With HSE06 on r2SCAN geometries, we obtain for an O vacancy (charge +1; the missing O was bonded to 3 Ga; nearest metals Ga at 1.7 Å, Ga at 2.1 Å, Ga at 2.4 Å, Ga at 3.4 Å and In at 3.6 Å) in amorphous In-Ga-Zn-O (In:Ga:Zn = 1:4:1) (remark: not checked against measurements; a learned potential made the glass; this form is never the stable one in HSE06) an rms EPR linewidth ΔB_rms (whole pattern, In, Ga and H hyperfine structure) of 52.4 mT, a standard deviation of the full EPR spectrum due to In, Ga and H hyperfine splittings excluding the largest-contributing nucleus of 33.5 mT and a normalized participation ratio of the spin density (~170-atom cell) of 0.044. With DFT (r2SCAN), we obtain for a defect pair of Mg on the Si site and H in an interstitial position in alpha-quartz SiO2 (space group P3_221, trigonal) (total spin moment of 0 μB in the +1 charge state and 1 μB in the 0 charge state, with a metastable structure in the +1 charge state) (remark: it has rearranged away from the named sites; one vibration describes it poorly; from an extrapolated curve; such barriers missed their lab check, and real ones can be far lower) an Eb,n (classical, CC diagram, q = +1 before capture) of 0.22 eV. With rev-vdW-DF2, we obtain for a parallel bilayer of MoS2 in AbA BcB stacking (under a vertical pressure of 8 GPa, sites lettered from the bottom, anions in capitals) (remark: not checked against measurements) a potential step (top vacuum minus bottom vacuum) of -144.3 mV, an interlayer C-mode frequency (rigid-layer approximation) of 42.7 cm⁻¹, a rigid-layer breathing mode frequency of 73.1 cm⁻¹, a splitting between the two highest valence bands at K of 167 meV and a site-averaged interlayer electrostatic potential difference φ_upper − φ_lower of -139.8 mV. With optB88-vdW//rev-vdW-DF2, we obtain for the reaction cyclo[C(CH2CH3)(O)CHCHCHCH]* → cyclo[C(CH2CH3)(O)CHCCHCH]* + H* on Rh(211) (remark: the same calculation in rev-vdW-DF2 missed its lab check) an activation barrier relative to the adsorbed reactant of 0.95 eV. With r2SCAN with a full core hole, we obtain for an O atom (neighbours Ga at 1.92 Å (which has 5 O), Zn at 1.92 Å (3 O), Zn at 1.97 Å (4 O); 3.32 Å from the defect) at an O vacancy (charge 0; the missing O was bonded to 1 In, 1 Ga and 2 Zn; nearest metals Ga at 1.8 Å, In at 2.3 Å, Zn at 2.5 Å, Zn at 2.5 Å and Zn at 3.2 Å) in amorphous InGaZnO4 (1 eV broadening, energy scale calibrated to ZnO's measured peak) (remark: not checked against measurements; a learned potential made the glass) an O K-edge absorption cross section at the 1st of 2 peaks of 1.14 Mb and an O K-edge XANES peak height (absolute cross section, 2nd of 2 peaks) of 0.68 Mb. With harmonic transition-state theory on RPBE//rev-vdW-DF2, we obtain for protonation of adsorbed acac by H2O2* to form Hacac* and OOH* on Ir(111) (Hacac: acetylacetone (enol), acac: acetylacetonate) (remark: a lower minimum than the products' lies just after the saddle) a log10 of the reverse rate constant in s⁻¹ at 300 °C, per site at unit coverages of 12.9. Calculations on the removal of one surface atom as SiH4(g) on Si(110), with one H on each top Si atom, after adsorbing 9.6 H per nm² (1.25 nm² cell) with r2SCAN+rVV10 (remark: not checked against measurements; a rebuilt layer, which a real surface needn't reach; an upper bound) yield an E_removal (easiest site found, any ligands from the surface) of 0.64 eV. With ωB97X-D3(BJ), we obtain for the reactant complex of the gas-phase reaction CoCp(CO) + C6H5OH → CoH(OC6H5)Cp(CO) (triplet; second reactant: a molecular model of a phenolic hydroxyl; surface modeled: an oxidised carbon mask, or a resist) a S_rel (298 K, 1 bar, separated reactants as zero) of -155.1 J/(mol K), a total Hirshfeld charge of the reactant 1 fragment of -0.14 e and an integrated spin density on the atoms of reactant 1 of 1.96. Calculations on an O atom (bonded to 3 In and 1 Zn; to 3 In without the defect; 2.26 Å from the defect) at an O vacancy (charge +2; the missing O was bonded to 2 In and 1 Zn; nearest metals In at 2.1 Å, Zn at 2.2 Å, In at 2.6 Å, In at 3.3 Å and In at 3.4 Å) in amorphous In-Ga-Zn oxide (In:Ga:Zn = 10:1:1) with DFT (r2SCAN) (remark: such values missed their lab check; a learned potential made the glass; the sign means little, as η is near 1) yield a ¹⁷O quadrupole coupling constant (C_Q) of 2.60 MHz and an asymmetry ηQ of the quadrupole coupling tensor of 0.96. Calculations on the reaction BuNH2 → C4H10N* + H* (by C-H scission, on the surface's metal atoms; BuNH2 = butylamine) on TiN(100) (clean surface) (lateral cell area 1.16 nm², under 10 Pa of gas) with transition-state theory on r2SCAN+rVV10 (remark: this method missed its lab check on sticking probabilities; assumes that the H is carried off) yield a log10 of net reaction events per site per second at 150 °C, disregarding competing reactions of -6.6, a log10 of net reaction events per site per second at 250 °C, disregarding competing reactions of -4.6, a log10 of net reaction events per site per second at 350 °C, disregarding competing reactions of -4.1 and a log10 of net reaction events per site per second at 450 °C, disregarding competing reactions of -3.7. With DFT (r2SCAN), we obtain for HfMoSi (space group Pnma, orthorhombic) (r²SCAN geometry, b < a < c setting) a specific Sharvin conductance, (001) plane of 0.351 ×10¹⁵ S/m², a specific Sharvin conductance, (100) plane of 0.361 ×10¹⁵ S/m², a specific Sharvin conductance, (010) plane of 0.316 ×10¹⁵ S/m², a specific Sharvin conductance, (110) plane of 0.333 ×10¹⁵ S/m², a specific Sharvin conductance, (101) plane of 0.354 ×10¹⁵ S/m² and a specific Sharvin conductance, (011) plane of 0.318 ×10¹⁵ S/m². With ωB97X-D3(BJ), we obtain for the gas-phase ligand exchange RuOF4 + SiH3N(CH3)2 → RuO(N(CH3)2)F3 + SiH3F an activation entropy at 298 K and 1 bar relative to the separated reactants on the singlet surface of -203.2 J/(mol K) and a zero-point energy of the singlet transition state relative to the separated reactants of 9.7 kJ/mol. Calculations on a vacancy on the O sublattice in monoclinic Ga2O3 (charge +1, spin 1/2, on the O site with 3 Ga at a mean 1.91 Å, about Cs symmetry, nucleus: O with 3 Ga at 1.85 to 1.90 Å, 3.47 Å from the atom with the most spin, mean of 2 alike) with r2SCAN on HSE06 geometries (remark: this charge is never the stable one) yield an e²qQ/h for ¹⁷O of 6.88 MHz and a N↑ − N↓ in the atom's Voronoi cell of 0.019 electrons. With r2SCAN-D4//PBE0-D3(BJ), we obtain for the gas-phase reaction HfCl3(OiPr) → HfCl3(OH) + propene (remark: not checked against measurements) a ΔH_298K for the reaction of 82.0 kJ/mol. With ωB97M-V//ωB97X-D3(BJ), we obtain for the gas-phase dissociation CCl3O⁺ (in loosely held pieces) → COCl2⁺ + Cl (parent molecule: trichloromethoxy radical) (remark: not checked against measurements) a 0 K dissociation energy of 2.57 eV. Calculations on a free-standing (101) film of 5 cation layers cut from tetragonal (P42/nmc) HfO2 (indexed on a 3.6 × 3.6 × 5.2 Å cell, at -3% biaxial strain, bare) with one-shot HSE06 on r2SCAN+rVV10 orbitals and geometries (remark: this method missed its lab check; the k-mesh can miss a band edge) yield an ionisation energy I from bulk Ev (mean of top and bottom faces) of 8.65 eV. With r2SCAN with HSE06 band edges, we obtain for Cr on Si's site in α-Si3N4 (space group P31c) (on the 6c site with 4 N neighbours at a mean 1.74 Å) (remark: less sure for a partly filled d or f shell; a charge may not be stable; the carriers may be the host's own; the host's gap may be too narrow; this method missed its lab check) an ε(2+/+) − Ev of 0.09 eV and an Ec − ε(2+/+) of 6.04 eV. Calculations on a 4-layer stack of InSe in AbbA CaaC AccA CaaC stacking (stacking written from the bottom layer up, anion sites capitalized) with HSE06 on r2SCAN+rVV10 geometries (remark: not checked against measurements) yield a calculated band gap of 1.53 eV. With scalar-relativistic r2SCAN, we obtain for a single gas-phase pair of neutral K and W atoms (pair potential normalized to the Coulomb repulsion of the bare nuclei, lowest electronic state obtained) (remark: not checked against measurements) a V(r)/[Z₁Z₂e²/(4πε₀r)] at a separation of 0.3 Å of 0.120, a V(r)/[Z₁Z₂e²/(4πε₀r)] at a separation of 0.35 Å of 0.0933, a V(r)/[Z₁Z₂e²/(4πε₀r)] at a separation of 0.4 Å of 0.0734, a V(r)/[Z₁Z₂e²/(4πε₀r)] at a separation of 0.45 Å of 0.0579, a V(r)/[Z₁Z₂e²/(4πε₀r)] at a separation of 0.5 Å of 0.0461 and a V(r)/[Z₁Z₂e²/(4πε₀r)] at a separation of 0.6 Å of 0.0306. Calculations on a C atom (in C3H9Si; bonded to 3 H and Si, and to Ru of the surface; one of 2 alike) of reacted SiMe3Cl (split into C3H9Si (on Ru) and Cl (on Ru)) on adsorbate-free Ru (0001) facet (adsorbed at a surface density of 0.99 × 10¹⁴ per cm²) with PBEsol ΔSCF on r2SCAN+rVV10 geometries (remark: its lab check passed, but had no case like this; other products may be lower) yield an EB(C 1s) (EF = 0, calibrated to one experimental line) of 283.64 eV. With ωB97M-V//ωB97X-D3(BJ), we obtain for the gas-phase dissociative electron attachment e⁻ + Rh(acac)(C2H4)2 → Rh(C2H4)2 + acac⁻ (acac: acetylacetonato) (remark: not checked against measurements) a minimum energy thermochemically required for the reaction at 0 K of 0.91 eV. With ωB97M-V//r2SCAN+rVV10, we obtain for the reaction InH2* + F* + SiH4(g) → InH3* + SiH3F(g) at a top In atom (originally bonded to 6 F) on (01-12)-oriented InF3 surface (cell area 1.17 nm²) (remark: not checked against measurements; a state may be metastable) a reaction energy for uptake of the ligand of 0.00 eV. With DFT (r2SCAN), we obtain for a single interstitial Ru atom in a-Cu50Ta50 (seeded in the largest open-volume sites and relaxed, site-averaged) (remark: not checked against measurements; a learned potential made the glass; other atoms move most in some hops) an E_sol at the TS of the minimum-barrier hop (vs. bulk Ru) of 1.16 eV. With rev-vdW-DF2, we obtain for a layer of CH3O adsorbed on the silicon-terminated (021) face of ZrSi2 (indexed with c < a < b) (A = 0.92 nm²) a Φ at 1.1 adsorbates per nm² of 4.33 eV, an average QTAIM (Bader) charge per adsorbate at 1.1 nm⁻² of -0.81 e, a Φ at 3.3 adsorbates per nm² of 3.36 eV and an average QTAIM (Bader) charge per adsorbate at 3.3 nm⁻² of -0.82 e. Calculations on electron-impact ion-pair formation from gas-phase SnH(OH)3 giving Sn(OH)3⁺ and H⁻ with ωB97M-V//ωB97X-D3(BJ) (remark: not checked against measurements) yield a minimum energy thermochemically required for the reaction at 0 K of 10.34 eV. Calculations on an O atom (bonded to 1 Ga and 3 Zn at 1.87 to 2.11 Å) in a-GaZnO (Ga:Zn = 1:2) (no defects, quench #2) with HSE06 on r2SCAN geometries (remark: such values missed their lab check; a learned potential made the glass) yield a ¹⁷O quadrupole coupling constant (C_Q) of -2.42 MHz. With optB88-vdW//rev-vdW-DF2, we obtain for dissociation of adsorbed CH3N into CH3* and N* on Si-terminated Mo3Si(110) (remark: not checked against measurements) a ΔE of reaction with adsorbates at infinite separation of 0.23 eV. Calculations on H3PO4-assisted hydrolysis of the Si–O bond in Si(CH3)2(OH)-OSi(OH)3 (a low-k organosilicate cluster model) in aqueous solution (plus 3 explicit H2O, etchant conc. 1 M, proceeding associatively) with PBE0-D3(BJ)/SMD//B3LYP-D4 (remark: this method missed its lab check) yield a ΔG(separated reactants → reactant complex) at 25 °C of 4.0 kJ/mol, a Gibbs free energy change for forming the intermediate adduct from the separated reactants at 25 °C of 96.5 kJ/mol and a ΔG(separated reactants → product complex) at 25 °C of 15.6 kJ/mol. Calculations on an inhibitor layer of phenylphosphonic acid (bound by PhPO3H2 → PC6H6O3* + ½ H2) on bare Cu(111) (1.48 nm² cell) with r2SCAN+rVV10 (remark: this method missed its lab check on layers' densities and losses) yield an incremental reaction energy per molecule from 0 to 0.7 molecules per nm² of -1.70 eV, an incremental reaction energy per molecule from 0.7 to 1.3 molecules per nm² of -1.81 eV, an incremental reaction energy per molecule from 1.3 to 2 molecules per nm² of -2.02 eV, an incremental reaction energy per molecule from 2 to 2.7 molecules per nm² of -1.95 eV, an incremental reaction energy per molecule from 2.7 to 3.4 molecules per nm² of -1.86 eV and an incremental reaction energy per molecule from 3.4 to 4 molecules per nm² of -1.89 eV. Calculations on the migration of a lattice Si atom into a neighboring V_Si site in NiSi2 (space group Fm-3m, cubic) (jump vector (0, 0, 0.5) in fractional coordinates, jump length 2.69 Å) with r2SCAN + a wind-force scattering model (remark: this method missed its lab check; the real crystal may never be dilute in its defects; its sign is often wrong in transition metals) yield a K (= Z*w·ρ, j ∥ jump direction, negative along the electron flow) of -64 uOhm cm. Calculations on substitutional F at the O site in a-InGaZnO with In:Ga:Zn = 5:1:6 (site: O, original coordination: 2 Zn (1.90, 1.93 Å) + 1 In (2.09 Å), Fermi level: CBM, reference states: ½F2 and ½O2) with DFT (r2SCAN) (remark: a learned potential made the glass; not checked against measurements; one site in one model; in a larger cell the conduction band may take its electrons; the ion has left its site, so it's more like an interstitial near a neutral vacancy; includes a lasting rearrangement of the glass) yield an E^f (q = -1) of 0.64 eV. With r2SCAN-D4//ωB97X-D3(BJ), we obtain for the gas-phase ion-pair formation e⁻ + AlF(NH2) → AlF⁺ + NH2⁻ + e⁻ (remark: not checked against measurements) a minimum energy thermochemically required for the reaction at 0 K of 11.40 eV.